First-principles data

1. BaSrZnCd3Al2Si2 (P1): r²SCAN mean distance from Ba to its 16 nearest neighbours 3.530 Å